| Formula | System | Functional | Remark | Result |
|---|---|---|---|---|
| alpha-quartz SiO2 | complex of interstitial sodium and silicon-site tin, charge state +1 | r²SCAN | such values missed their lab check | Si 2p binding energy shift from the defect-free crystal in the initial-state approximation, for one atom 4.0 Å from the defect centre (lower value of 2 site types at this distance) 0.53 eV; Si 2p BE(defective) − BE(pristine), initial state only, single atom, higher-valued of 2 kinds of site at 4.0 Å from the defect centre 0.88 eV |
| 4H-SiC | complex of silicon-site titanium and silicon-site magnesium, 4H host, defect of charge -2 at the Si site having 4 C atoms between 1.88 and 1.89 Å away | r²SCAN | such values missed their lab check | Si 2p binding energy shift from the defect-free crystal in the initial-state approximation, for one atom 4.1 Å from the defect centre (lower value of 2 site types at this distance) -0.92 eV; Si 2p BE(defective) − BE(pristine), initial state only, single atom, higher-valued of 2 kinds of site at 4.1 Å from the defect centre -0.57 eV; ΔEB(Si 2p) w.r.t. perfect bulk (initial-state approx., 1 atom, 4.6 Å from defect center) -0.91 eV |